compound & symmetry & functional & remark & ΔEf [eV/atom] \\
\hline
monoclinic BaTiAs2O8 & C2/m, #12 & DFT-LDA & doubtful: it includes the strain energy of another functional's geometry & -2.3 \\